Calculated properties

| formula | space group | system | theory | remark | result |
|---|---|---|---|---|---|
| Al2O3 | - | Sn migration by the vacancy mechanism, corundum, on Al's site, paired with a vacancy of Al, charge -2 | RPA+ on r²SCAN's orbitals | 1 of the search's elastic bands or relaxations gave no result, which could hide a lower path; this method missed its lab check | energy barrier for diffusion within the (0 0 1) plane 2.49 eV |
| wurtzite BeO | - | diffusion of interstitial H, singly positive | CCSD(T) embedded in RPA+ | this method missed its lab check | energy barrier for diffusion within the (0 0 1) plane 0.77 eV |
| CdTe | - | Mg migration by the interstitial mechanism, zinc-blende, charge +2 | DFT (r2SCAN) | this method missed its lab check | Em (3D) 0.60 eV |
| zircon LuVO4 | - | Lu vacancy migration, ion charge: 3, path: the easiest | r²SCAN on a learned potential's paths | - | migration barrier 2.30 eV |
| TiO2 | I41/amd | Cu migration by the interstitial mechanism, anatase, charge +1 | hybrid DFT (HSE06) | - | Em (3D) 0.56 eV |
| wurtzite AlN | - | diffusion of interstitial K, singly positive | CCSD(T) embedded in RPA+ | r2SCAN's barrier changed by +0.34 eV from the smaller supercell to the larger, so it may not be converged in the cell's size; r2SCAN's value in the smaller cell, where this and the later corrections are taken, differs from the larger cell's by 0.35 eV; this method missed its lab check | energy barrier for diffusion within the (0 0 1) plane 1.01 eV |
| polar orthorhombic HfO2 | - | diffusion of interstitial Mn, net charge 0, unpaired electrons: 1 | CCSD(T) embedded in RPA+ | If the spin changes on the way, to 3 unpaired electrons, the barrier in r2SCAN could be as low as 1.61 eV; If the spin changes on the way, to 3 unpaired electrons, the barrier in HSE06 could be as low as 1.47 eV; The program warned of embedding_open_shell_cut and embedding_orbital_count_uncertain; this method missed its lab check | diffusion barrier along [0 0 1] 2.52 eV |
| zinc-blende GaSb | - | diffusion of interstitial P, singly positive | DFT (r2SCAN) | - | Em (3D) 0.63 eV |
| rock-salt MgO | - | diffusion of interstitial S, doubly positive | RPA+ on r²SCAN's orbitals | this method missed its lab check | energy barrier for diffusion within the (1 1 1) plane 0.57 eV |
| cuprite Cu2O | - | diffusion of interstitial Na, singly positive | hybrid DFT (HSE06) | - | Em (3D) 0.17 eV |
| SrIrO4 | No. 15 | Sr vacancy migration, ion charge: 2, path: the easiest | r²SCAN on a learned potential's paths | - | migration barrier 0.71 eV |
| zinc-blende GaP | - | diffusion of interstitial F, singly negative | DFT (r2SCAN) | not checked against measurements | Em (3D) 1.11 eV |